Calculated properties

gaseous SiCl2(OH2) (name: aquadichlorosilicon) was studied in binary-encounter-Bethe (BEB) theory on G0W0 levels//ωB97X-D3(BJ) (remark: not checked against measurements), where its electron-impact ionization rate coefficient (Maxwellian electrons, kT = 2 eV) equals 4.1e-16 m³/s, its electron-impact ionization rate coefficient (Maxwellian electrons, kT = 3 eV) equals 3.2e-15 m³/s, its electron-impact ionization rate coefficient (Maxwellian electrons, kT = 5 eV) equals 2e-14 m³/s and its electron-impact ionization rate coefficient (Maxwellian electrons, kT = 10 eV) equals 9.7e-14 m³/s.